Computed values

According to r2SCAN+U, Al2VO4 in Imma has a compression modulus of 212 GPa.
At the DFT-r2SCAN level, RbSc4Zr2B10O2 in P-6m2 shows a Wulff area ratio A_{hkl}/A_total for the dominant form of 89 % and an elongation of the equilibrium crystal shape of 1.
At the DFT-r2SCAN level, Ag3O in P-31m shows a magnetization M of 0.00 μB/atom.
According to r2SCAN+rVV10, the FrRbS (11-20) surface in P-62m has an ionization potential (semilocal DFT) of 2.21 eV and a CBM depth below vacuum (semi-local functional) of 0.16 eV.
At the r2SCAN+rVV10 level, Ca8(OH)14Te·H2O in Cm shows a magnetization M of 0.00 μB/atom.
According to DFT-r2SCAN, the (010) surface of Fe3Rh2Ga in Immm (slab: large) has an oxygen adsorption energy calculated with the r²SCAN functional of -0.96 eV.
At the r2SCAN+U level, Pb2Lu2Bi4O11 in Cm shows a cell volume per atom of 16.6 Å3/atom.
At the DFT-r2SCAN level, RaHfN2 in Pbca shows a mass per unit volume of 8.96 g/cm^3, an energy above the convex hull of competing phases of 42 meV per atom and an atomization energy per atom of 5.77 eV per atom.